AlB6GdNaO18Sr4Y (P1, #1) | DFT-r2SCAN | bulk modulus B_0: 84 GPa
Hf7O16Te (Pc, #7) | DFT-r2SCAN | density: 9.56 g/cm^3 | decomposition energy (negative if stable): 38 meV atom⁻¹ | cohesive energy (E_coh): 7.27 eV/atom
AlAu3ReSi(001) (P4/nmm, #129) | RPBE (remark: on the second side of (001), next to Au) | dissociative adsorption barrier of gas-phase H2O (RPBE): 1.60 eV | RPBE transition-state energy for H2O dissociation: 1.60 eV | E_ads(dissociated H2O, adjacent fragments, RPBE): 1.24 eV
N6TaW3(11-23) (P6_3/mcm, #193) | DFT-r2SCAN | specific surface energy: 2.30 J/m2
CHf2In2 (P6_3/mmc, #194) | DFT-r2SCAN | bulk modulus B_0: 112 GPa
Li4Sb2Sr(0001) (R-3m, #166) | r²SCAN+rVV10 | ionization potential: 3.43 eV
tantalum pentoxide (P2/m, #10) | DFT-r2SCAN | bulk modulus B_0: 190 GPa
BrMoSe (F-43m, #216) | r²SCAN+rVV10 | density: 6.44 g/cm^3 | decomposition energy (negative if stable): 11 meV atom⁻¹ | cohesive energy (E_coh): 4.15 eV/atom
Co4Ni4Sc5Si2(100) (I4_1/a, #88) | RPBE | non-dissociative N2 adsorption energy with the RPBE functional: -1.23 eV
Ba3O26Si4Ta6 (P-62m, #189) | BEEF-vdW | magnetization M: 0.00 μB per atom
KNaS4Sb2 (C2, #5), Sn replacing Sb | derived from HSE06, and from the study of a defect (r²SCAN+rVV10, against HSE06's band edges, with one trapped carrier's self-interaction removed) | energy distance of the dopant acceptor level from the valence or conduction band edge, whichever is closer: 0.62 eV
barium nickelate (R-3m, #166), neutral O vacancy defect, O-rich limit | DFT-r2SCAN | formation energy E_f: 0.89 eV